Computed values

Within DFT (r2SCAN), the (001) surface of Ca2Pt2Ag (Immm) is found to have a work function of 2.22 eV.

Within r2SCAN+rVV10, the Ni$_{4}$Sc$_{3}$Ge$_{4}$ (121) surface (Immm) (no spin) is found to have a work function of 4.31 eV.